DFT results

At the PBEsol on HSE06 bands + spin-orbit coupling level, NaMgAs [F-43m] shows a μn (directional avg., T = 300 K) of 758.0 cm²/Vs and a 300 K hole mobility μp, avg. over crystal directions of 24.09 cm²/Vs.